First-principles data

Ti-alloyed polar Pca2₁ Hf0.25Zr0.75O2 with Ti on 6.25% of cation sites (zero external stress, single Zr23Hf7Ti2O64 SQS cell, concerted ferroelectric switching via tetragonal geometry) was studied in LDA (remark: the same calculation in r2SCAN+rVV10 missed its lab check; real films switch at far lower fields), where its intrinsic coercive field from the path's steepest slope (forward) equals 11.3 MV/cm and its intrinsic coercive field from the path's steepest slope (backward) equals 12.0 MV/cm.
wurtzite GaN with Be on 4.17% of the cation sites and Zr on 4.17% of the cation sites (stress-free, one quasi-random Ga44Be2Zr2N48 cell, uniform polarization reversal through the layered hexagonal structure) was studied in LDA (remark: the same calculation in r2SCAN+rVV10 missed its lab check; real films switch at far lower fields), where its intrinsic coercive field from the path's steepest slope (forward) equals 34.9 MV/cm and its intrinsic coercive field from the path's steepest slope (backward) equals 34.4 MV/cm.
polar orthorhombic Hf0.5Zr0.5O2 (space group Pca2₁) ((101)-oriented film at +1% epitaxial strain, biaxial, one Hf16Zr16O64 special quasirandom structure, uniform switching through the Pbcm phase, oxygen ions passing through the cation planes) was studied in PBEsol (remark: the same calculation in r2SCAN+rVV10 missed its lab check; real films switch at far lower fields), where its intrinsic coercive field from the path's steepest slope (forward) equals 17.3 MV/cm and its intrinsic coercive field from the path's steepest slope (backward) equals 17.2 MV/cm.
Ce-alloyed polar Pca2₁ HfO2 with Ce on 12.5% of cation sites ((001) film, 0% biaxial strain, Hf28Ce4O64 SQS cell, homogeneous polarization switching with polar and spacer layers interchanged) was studied in LDA (remark: the same calculation in r2SCAN+rVV10 missed its lab check; real films switch at far lower fields), where its intrinsic coercive field from the path's steepest slope (forward) equals 13.1 MV/cm and its intrinsic coercive field from the path's steepest slope (backward) equals 11.8 MV/cm.
Within LDA, polar orthorhombic (Pca21) ZrO2 with Sc on 12.5% of the cation sites and W on 6.25% of the cation sites (stress-free, one quasi-random Zr26Sc4W2O64 cell, uniform polarization reversal through the tetragonal structure) (remark: the same calculation in r2SCAN+rVV10 missed its lab check; real films switch at far lower fields) is found to have an intrinsic coercive field from the path's steepest slope (forward) of 10.2 MV/cm and an intrinsic coercive field from the path's steepest slope (backward) of 9.1 MV/cm.
Within r2SCAN, polar orthorhombic (Pca21) HfO2 with N on 3.12% of the anion sites and compensating vacancies on 1.56% of the O sites ((111) film at 0% biaxial strain, Hf32O61N2 cell, uniform polarization reversal with the polar and spacer layers swapping roles) (remark: the same calculation in r2SCAN+rVV10 missed its lab check; another path to the same state is lower; real films switch at far lower fields) is found to have an intrinsic coercive field from the path's steepest slope (forward) of 14.9 MV/cm and an intrinsic coercive field from the path's steepest slope (backward) of 13.4 MV/cm.
wurtzite GaN co-doped with Li (12.5% of cation sites) and Zr (25% of cation sites) (stress-free, single Ga30Zr12Li6N48 special quasirandom structure, collective polarization reversal through the hexagonal-BN-like intermediate) was studied in PBEsol (remark: the same calculation in r2SCAN+rVV10 missed its lab check; real films switch at far lower fields), where its intrinsic coercive field from the path's steepest slope (forward) equals 12.5 MV/cm and its intrinsic coercive field from the path's steepest slope (backward) equals 13.6 MV/cm.
Ti-alloyed polar Pca2₁ ZrO2 with Ti on 12.5% of cation sites ((111)-oriented film at 0% epitaxial strain, biaxial, one Zr28Ti4O64 special quasirandom structure, uniform switching through the Pbcm phase, oxygen ions passing through the cation planes) was studied in r2SCAN (remark: the same calculation in r2SCAN+rVV10 missed its lab check; real films switch at far lower fields), where its intrinsic coercive field from the path's steepest slope (forward) equals 12.2 MV/cm and its intrinsic coercive field from the path's steepest slope (backward) equals 12.4 MV/cm.
Within r2SCAN, Sc/H co-substituted polar orthorhombic ZrO2, Sc at 6.25% of the cation sublattice and H at 3.12% of the anion sublattice (zero external stress, single Zr30Sc2O62H2 SQS cell, concerted ferroelectric switching via tetragonal geometry) (remark: the same calculation in r2SCAN+rVV10 missed its lab check; real films switch at far lower fields) is found to have an intrinsic coercive field from the path's steepest slope (forward) of 10.2 MV/cm and an intrinsic coercive field from the path's steepest slope (backward) of 9.1 MV/cm.
Within r2SCAN, polar orthorhombic (Pca2_1) ZrO2, Sr on 3.12% of cation sites, compensating O vacancies on 1.56% of O sites, uncompensated O vacancies on 3.12% of O sites (zero stress, single Zr31SrO61 SQS, homogeneous polarization switching via Pbcm, O ions crossing the cation planes) (remark: the same calculation in r2SCAN+rVV10 missed its lab check; real films switch at far lower fields) is found to have an intrinsic coercive field from the path's steepest slope (forward) of 14.2 MV/cm and an intrinsic coercive field from the path's steepest slope (backward) of 13.6 MV/cm.
wurtzite AlN with Ca on 16.7% of the cation sites and Ti on 16.7% of the cation sites ((0001) film at +2% biaxial strain, one quasi-random Al32Ca8Ti8N48 cell, uniform polarization reversal through the layered hexagonal structure) was studied in PBEsol (remark: the same calculation in r2SCAN+rVV10 missed its lab check; real films switch at far lower fields), where its intrinsic coercive field from the path's steepest slope (forward) equals 18.9 MV/cm and its intrinsic coercive field from the path's steepest slope (backward) equals 17.4 MV/cm.
Within r2SCAN+rVV10, La/W co-substituted Pca2₁ Hf0.5Zr0.5O2 (La on 6.25% of cation sites, W on 3.12% of cation sites) (zero stress, single Zr15Hf14La2WO64 SQS, homogeneous polarization switching via Pbcm, O ions crossing the cation planes) (remark: this method missed its lab check; real films switch at far lower fields) is found to have an intrinsic coercive field from the path's steepest slope (forward) of 15.6 MV/cm and an intrinsic coercive field from the path's steepest slope (backward) of 15.5 MV/cm.
polar orthorhombic (Pca21) HfO2 with Y on 12.5% of the cation sites and W on 6.25% of the cation sites (stress-free, one quasi-random Hf26Y4W2O64 cell, uniform polarization reversal with the polar and spacer layers swapping roles) was studied in r2SCAN (remark: the same calculation in r2SCAN+rVV10 missed its lab check; another path to the same state is lower; real films switch at far lower fields), where its intrinsic coercive field from the path's steepest slope (forward) equals 13.4 MV/cm and its intrinsic coercive field from the path's steepest slope (backward) equals 9.9 MV/cm.
Within r2SCAN+rVV10, vacancy-compensated Na-doped wurtzite ZnO (Na on 8.33% of cation sites, vacancies on 4.17% of O sites) (stress-free, single Zn44Na4O46 special quasirandom structure, collective polarization reversal through the hexagonal-BN-like intermediate) (remark: this method missed its lab check; real films switch at far lower fields) is found to have an intrinsic coercive field from the path's steepest slope (forward) of 15.2 MV/cm and an intrinsic coercive field from the path's steepest slope (backward) of 15.8 MV/cm.
polar orthorhombic (Pca21) ZrO2 with Mg on 6.25% of the cation sites and W on 6.25% of the cation sites (stress-free, one quasi-random Zr28Mg2W2O64 cell, uniform polarization reversal through the tetragonal structure) was studied in r2SCAN+rVV10 (remark: this method missed its lab check; real films switch at far lower fields), where its intrinsic coercive field from the path's steepest slope (forward) equals 7.9 MV/cm and its intrinsic coercive field from the path's steepest slope (backward) equals 8.0 MV/cm.
wurtzite AlN with Ga on 8.33% of the cation sites and Gd on 8.33% of the cation sites (stress-free, one quasi-random Al40Ga4Gd4N48 cell, uniform polarization reversal through the layered hexagonal structure) was studied in LDA (remark: the same calculation in r2SCAN+rVV10 missed its lab check; real films switch at far lower fields), where its intrinsic coercive field from the path's steepest slope (forward) equals 28.3 MV/cm and its intrinsic coercive field from the path's steepest slope (backward) equals 28.5 MV/cm.
polar orthorhombic (Pca2_1) ZrO2, Y on 3.12% of cation sites, Gd on 3.12% of cation sites, compensating O vacancies on 1.56% of O sites (zero stress, single Zr30YGdO63 SQS, homogeneous polarization switching via Pbcm, O ions crossing the cation planes) was studied in r2SCAN (remark: the same calculation in r2SCAN+rVV10 missed its lab check; real films switch at far lower fields), where its intrinsic coercive field from the path's steepest slope (forward) equals 15.6 MV/cm and its intrinsic coercive field from the path's steepest slope (backward) equals 15.0 MV/cm.
Within LDA, Ba/Nb co-substituted Pca2₁ ZrO2 (Ba on 6.25% of cation sites, Nb on 12.5% of cation sites) (at zero stress, one Zr26Nb4Ba2O64 SQS realization, spatially uniform switching, roles of polar and spacer layers exchanged) (remark: the same calculation in r2SCAN+rVV10 missed its lab check; real films switch at far lower fields) is found to have an intrinsic coercive field from the path's steepest slope (forward) of 11.2 MV/cm and an intrinsic coercive field from the path's steepest slope (backward) of 8.2 MV/cm.
the polar Pca2₁ phase of HfO2 with 12.5 cat.% Sc and compensating vacancies on 3.12% of O sites ((001)-oriented film at -2% epitaxial strain, biaxial, one Hf28Sc4O62 special quasirandom structure, uniform switching through the Pbcm phase, oxygen ions passing through the cation planes) was studied in r2SCAN+rVV10 (remark: this method missed its lab check; includes an atom's hop to another site; real films switch at far lower fields), where its intrinsic coercive field from the path's steepest slope (forward) equals 17.2 MV/cm and its intrinsic coercive field from the path's steepest slope (backward) equals 17.4 MV/cm.
Within PBEsol, Y/P co-substituted Pca2₁ HfO2 (Y on 3.12% of cation sites, P on 3.12% of cation sites) (at zero stress, one Hf30YPO64 SQS realization, spatially uniform switching, roles of polar and spacer layers exchanged) (remark: the same calculation in r2SCAN+rVV10 missed its lab check; another path to the same state is lower; real films switch at far lower fields) is found to have an intrinsic coercive field from the path's steepest slope (forward) of 16.9 MV/cm and an intrinsic coercive field from the path's steepest slope (backward) of 18.8 MV/cm.
Within r2SCAN+rVV10, wurtzite GaN co-doped with Li (8.33% of cation sites) and Hf (16.7% of cation sites) (stress-free, single Ga36Hf8Li4N48 special quasirandom structure, collective polarization reversal through the hexagonal-BN-like intermediate) (remark: this method missed its lab check; real films switch at far lower fields) is found to have an intrinsic coercive field from the path's steepest slope (forward) of 22.6 MV/cm and an intrinsic coercive field from the path's steepest slope (backward) of 24.3 MV/cm.
the polar Pca2₁ phase of ZrO2 with 6.25 cat.% In and compensating vacancies on 1.56% of O sites ((111) film, 0% biaxial strain, Zr30In2O63 SQS cell, homogeneous polarization switching with polar and spacer layers interchanged) was studied in PBEsol (remark: the same calculation in r2SCAN+rVV10 missed its lab check; real films switch at far lower fields), where its intrinsic coercive field from the path's steepest slope (forward) equals 8.2 MV/cm and its intrinsic coercive field from the path's steepest slope (backward) equals 7.5 MV/cm.
polar orthorhombic (Pca21) Hf0.75Zr0.25O2 with Ga on 6.25% of the cation sites and compensating vacancies on 1.56% of the O sites (stress-free, one quasi-random Hf23Zr7Ga2O63 cell, uniform polarization reversal through the tetragonal structure) was studied in PBEsol (remark: the same calculation in r2SCAN+rVV10 missed its lab check; the tetragonal structure is distorted; real films switch at far lower fields), where its intrinsic coercive field from the path's steepest slope (forward) equals 9.8 MV/cm and its intrinsic coercive field from the path's steepest slope (backward) equals 7.2 MV/cm.
Within r2SCAN, polar orthorhombic (Pca21) Hf0.25Zr0.75O2 with Mg on 3.12% of the cation sites and compensating vacancies on 1.56% of the O sites (stress-free, one quasi-random Zr24Hf7MgO63 cell, uniform polarization reversal through the tetragonal structure) (remark: the same calculation in r2SCAN+rVV10 missed its lab check; real films switch at far lower fields) is found to have an intrinsic coercive field from the path's steepest slope (forward) of 10.1 MV/cm and an intrinsic coercive field from the path's steepest slope (backward) of 8.1 MV/cm.
polar orthorhombic (Pca21) ZrO2 with Sr on 6.25% of the cation sites and Nb on 12.5% of the cation sites (stress-free, one quasi-random Zr26Nb4Sr2O64 cell, uniform polarization reversal with the polar and spacer layers swapping roles) was studied in PBEsol (remark: the same calculation in r2SCAN+rVV10 missed its lab check; real films switch at far lower fields), where its intrinsic coercive field from the path's steepest slope (forward) equals 6.3 MV/cm and its intrinsic coercive field from the path's steepest slope (backward) equals 7.8 MV/cm.
polar orthorhombic (Pca21) HfO2 with Y on 6.25% of the cation sites and Nb on 6.25% of the cation sites ((001) film at -2% biaxial strain, one quasi-random Hf28Y2Nb2O64 cell, uniform polarization reversal through the tetragonal structure) was studied in r2SCAN (remark: the same calculation in r2SCAN+rVV10 missed its lab check; real films switch at far lower fields), where its intrinsic coercive field from the path's steepest slope (forward) equals 16.7 MV/cm and its intrinsic coercive field from the path's steepest slope (backward) equals 16.7 MV/cm.
polar orthorhombic (Pca21) ZrO2 with Nd on 6.25% of the cation sites and compensating vacancies on 1.56% of the O sites ((001) film at 0% biaxial strain, one quasi-random Zr30Nd2O63 cell, uniform polarization reversal through the tetragonal structure) was studied in LDA (remark: the same calculation in r2SCAN+rVV10 missed its lab check; real films switch at far lower fields), where its intrinsic coercive field from the path's steepest slope (forward) equals 7.6 MV/cm and its intrinsic coercive field from the path's steepest slope (backward) equals 4.6 MV/cm.
wz-AlN with Si and compensating vacancies on 6.25% and 2.08% of the cation lattice sites, respectively ((0001) film, +3% biaxial strain, Al44Si3N48 SQS cell, homogeneous polarization switching via the h-BN-like structure) was studied in LDA (remark: the same calculation in r2SCAN+rVV10 missed its lab check; real films switch at far lower fields), where its intrinsic coercive field from the path's steepest slope (forward) equals 20.2 MV/cm and its intrinsic coercive field from the path's steepest slope (backward) equals 20.3 MV/cm.
wurtzite GaN with Ca on 16.7% of the cation sites and Ti on 16.7% of the cation sites ((0001) film at +2% biaxial strain, one quasi-random Ga32Ca8Ti8N48 cell, uniform polarization reversal through the layered hexagonal structure) was studied in r2SCAN+rVV10 (remark: this method missed its lab check; real films switch at far lower fields), where its intrinsic coercive field from the path's steepest slope (forward) equals 23.3 MV/cm and its intrinsic coercive field from the path's steepest slope (backward) equals 22.8 MV/cm.
Ti-alloyed polar Pca2₁ Hf0.75Zr0.25O2 with Ti on 6.25% of cation sites (zero external stress, single Hf23Zr7Ti2O64 SQS cell, concerted ferroelectric switching via tetragonal geometry) was studied in r2SCAN+rVV10 (remark: this method missed its lab check; real films switch at far lower fields), where its intrinsic coercive field from the path's steepest slope (forward) equals 12.5 MV/cm and its intrinsic coercive field from the path's steepest slope (backward) equals 18.2 MV/cm.
wurtzite GaN with Sr on 8.33% of the cation sites and Si on 8.33% of the cation sites (stress-free, one quasi-random Ga40Sr4Si4N48 cell, uniform polarization reversal through the layered hexagonal structure) was studied in r2SCAN (remark: the same calculation in r2SCAN+rVV10 missed its lab check; real films switch at far lower fields), where its intrinsic coercive field from the path's steepest slope (forward) equals 46.2 MV/cm and its intrinsic coercive field from the path's steepest slope (backward) equals 48.7 MV/cm.
Within r2SCAN, wurtzite GaN with Mg on 8.33% of the cation sites and Zr on 8.33% of the cation sites ((0001) film at +2% biaxial strain, one quasi-random Ga40Mg4Zr4N48 cell, uniform polarization reversal through the layered hexagonal structure) (remark: the same calculation in r2SCAN+rVV10 missed its lab check; real films switch at far lower fields) is found to have an intrinsic coercive field from the path's steepest slope (forward) of 28.4 MV/cm and an intrinsic coercive field from the path's steepest slope (backward) of 28.2 MV/cm.